formula & symmetry & case & functional & remark & result \\
\hline
Co$_{2}$PtPd & P4/mmm, no. 123 & - & hybrid DFT (HSE06) & doubtful: the cell isn't fully relaxed & lowest optical phonon at the zone centre (negative if imaginary) 110.1 cm⁻¹ \\
rock salt GaTe & - & -3% uniaxial deformation along [111] & DFT (r2SCAN) & - & lowest optical phonon at the zone centre (negative if imaginary) 71.21 cm⁻¹ \\
W$_{2}$Nb$_{4}$C$_{5}$Si & P3m1, no. 156 & - & PET-OMat-S (machine-learned potential) & - & lowest optical phonon at the zone centre (negative if imaginary) 57.18 cm⁻¹ \\
Na2LaScSeS3 & Pm & - & DFT (PBEsol) & - & lowest optical phonon at the zone centre (negative if imaginary) 65.77 cm⁻¹; mean electronic relative permittivity 6.062; long-wavelength refractive index (mean over directions) 2.462 \\